First-principles data

Task: estimate the ωB97X-D3(BJ) result for the entrance-channel complex of the gas-phase NiClF + HF → NiF2 + HCl protolysis (S = 1).
Answer: length of the Ni–Cl bond that is cleaved in the reaction 2.08 Å, Mayer bond order (MBO) of the Ni–Cl bond cleaved during the reaction 1.12, length of the H–F bond that is cleaved in the reaction 0.98 Å, Mayer bond order (MBO) of the H–F bond cleaved during the reaction 0.80, separation of the nickel and fluorine atoms between which the reaction forms a bond 2.13 Å and Ni-F MBO (bond formed on reaction) 0.29

Task: estimate the ωB97X-D3(BJ) result for the gas-phase ligand exchange NiH(tmeda)Cl + BH3 → NiH2(tmeda) + BH2Cl (tmeda: tetramethylethylenediamine) (remark: a ground state's spin is unsure).
Answer: length of the reacting Ni–Cl bond in the first reactant 2.23 Å, Mayer bond order (MBO) of the reactive Ni–Cl bond in the first reactant 0.76 and Hirshfeld charge q_Ni in reactant 1 0.18 e